We ran r²SCAN on Ir6Zn3ZrAl2 (Immm) (+0.75% biaxial strain in the (100) plane) (remark: without LO-TO splitting) and found that its highest phonon wavenumber at q = 0 (without LO–TO splitting) is 317 cm-1.
When B3AlP3As (Amm2) is calculated with HSE06 (remark: without LO-TO splitting), the highest phonon wavenumber at q = 0 (without LO–TO splitting) is 728 cm-1.